First-principles data

A 2D form of Hf₂ZrS₄Se₂ (No. 8) (1L) was studied in MGGAC (remark: doubtful), where its EA equals 5.18 eV.